Simulation summary

With PBEsol, we obtain for a neutral Au vacancy (VAu) in AsAuCs2 [#63] (32-atom cell, from the pure elements) a formation enthalpy of 1.53 eV.